Calculated properties

We ran PET-OMat-S (machine-learned potential) on Li<sub>2</sub>La<sub>2</sub>Ti<sub>3</sub>O<sub>10</sub> (space group I4/mmm) (-2% equibiaxial strain in (110)) and found that its strain energy E<sub>s</sub> is 6.726 meV per atom and its half-trace of the in-plane stress tensor (compression negative) is -4.675 GPa.
When Ba<sub>3</sub>ZrHf<sub>2</sub>O<sub>9</sub> (space group P4/mmm) (lattice fixed to that of Ba<sub>3</sub>ZrTi<sub>2</sub>O<sub>9</sub>) is calculated with DFT (PBEsol), the calculated energy gap is 3.44 eV.
We ran DFT (PBEsol) on La2InPbSi2 (space group Imm2) and found that its V/N is 26.0 Å^3/atom.
We ran PET-OMat-S+D3(BJ) (machine-learned potential) on ZrPtS<sub>4</sub> (space group C2/m) (-0.75% equibiaxial strain in (100)) and found that its strain energy E<sub>s</sub> is 1.010 meV per atom and its half-trace of the in-plane stress tensor (compression negative) is -1.120 GPa.
We ran rSCAN on ScAlP2 (space group R3m) (remark: doubtful: it includes the strain energy of another functional's geometry) and found that its formation energy per atom is -0.89 eV/atom.
We ran SevenNet-0 (machine-learned potential) on Co<sub>2</sub>FeCd (space group Fm-3m) (lattice fixed to that of Co<sub>2</sub>FeAl) and found that its bulk elastic modulus is 350 GPa.
We ran DFT-LDA on Mg<sub>2</sub>PCl (space group R3m) (remark: doubtful: it relaxed to a cell whose proportions differ from the given one's by over 8%) and found that its formation energy per atom is -0.93 eV/atom.
When NaBaIn<sub>2</sub>GaP<sub>4</sub> (space group P-42m) (-1.5% strain applied along the [001] axis) is calculated with DFT (PBE), the V/N is 28.5 Å^3/atom.
When Na<sub>4</sub>Au<sub>2</sub>SbAs (space group Amm2) (ε<sub>biax</sub> = +1.5% in the (100) plane, all other strains zero) is calculated with DFT (PBEsol) (remark: doubtful), the electron effective mass is 0.13 m_e.
We ran EAM (force field) on FeCo<sub>2</sub> (space group P-3m1) and found that its V/N is 11.2 Å^3/atom.
When InAl<sub>3</sub>B<sub>2</sub>N<sub>6</sub> (space group P3m1) is calculated with DFT-LDA, the formation energy per atom is -0.97 eV/atom.
We ran DFT-LDA on a sheet of FeSe (remark: doubtful) and found that its lowest zone-centre optic mode frequency (negative when imaginary) is 143.3 cm⁻¹.